Computed values

With PBEsol, we obtain for Y6MnAs2 [P-62m] a volume of 24 Å3/atom.
Calculations on InAlP2 [Cm] with PBEsol yield a volume of 23 Å3/atom.
Calculations on BaYPd2Ga2 [P-3m1] with r2SCAN yield a volume of 24 Å3/atom.
With r2SCAN, we obtain for Ga5N2As2Sb [R3m] a volume of 19 Å3/atom.
With PBEsol, we obtain for Sc2CrF8 [C2/m] a volume of 13 Å3/atom.
Calculations on LiHoSe2 [R-3m] with PBEsol yield a volume of 22 Å3/atom.
With r2SCAN, we obtain for Ag4AuSn [C2/m] a volume of 18 Å3/atom.
Calculations on PdNi2Ge2Si [P4mm] with MACE-MPA-0 (machine-learned potential) yield a volume of 14 Å3/atom.